First-principles data

Crystal & Symmetry & Functional & Result \\
\hline
LaY$_{11}$Ta$_{4}$O$_{28}$ & C2/m & hybrid DFT (HSE06) & lattice constant a 18.27 angstrom; cell length b 7.434 angstrom; c-axis length 10.49 angstrom \\
LiCuGa$_{2}$Se$_{4}$ & I-42m & DFT (PBEsol) & shear modulus (VRH average) 23.56 GPa; Hill-averaged Young's modulus 61.87 GPa; stiffness matrix element C11 75.01 GPa; stiffness matrix element C12 47.15 GPa; stiffness matrix element C13 44.07 GPa; stiffness matrix element C33 76.42 GPa \\